Computed values

C14H24Si2 [#12], pressure: 1 GPa; AK13 (remark: doubtful); electron effective mass 4.43 m0
LiCuGa2Te4 [#121]; PET-OMat-S (machine-learned potential); ΔH_f -0.45 eV per atom